monoclinic chromium(II) fluoride [P21/c, no. 14], (100) plane strained biaxially by +2.4%, remaining dimensions unchanged | r²SCAN+rVV10 | largest spin moment on one atom: 3.110 μB | energy relative to the unstrained cell: 7.948 meV/atom | mean in-plane stress, positive in tension: 3.989 GPa [measured: unstrained CrF2 (distorted rutile, P21/c): ordered moment 4 μB (for Cr)]
rhombohedral AgInPI [R3m, no. 160], at the lattice parameters of NaInPI | optB88-vdW | density of states within about 0.2 eV of the Fermi level: 0.273 states/eV per atom | mean Fermi velocity: 5.432 10⁵ m/s
hexagonal Nb3Co3GeSi2 [P-6, no. 174] | DFT-PBE | calculated band gap: 0.0 eV
hexagonal Sc2Ta2Al3 [P6/mmm, no. 191], (0001) in-plane biaxial strain of -1% | PET-OMat-S (machine-learned potential) | volume: 18 Å³ per atom